Calculated properties

LiBaTlSb2 (I-4m2) / PBEsol / lowest optical phonon at the zone centre (negative if imaginary) 49.87 cm⁻¹
AuZn4 intermetallic (I4/mmm) / MACE-MPA-0 (machine-learned potential) / formation energy -0.09 eV/atom